Calculated properties

HSE06 on r2SCAN geometries predicts that an In atom (bonded to 5 O at 2.09 to 2.22 Å) in amorphous In-Zn-O with In:Zn = 2:1 (defect-free quenched configuration #7) (remark: such values missed their lab check, which had only other elements; a learned potential made the glass; the sign means little, as η is near 1) has an indium-115 quadrupolar coupling C_Q of 166 MHz.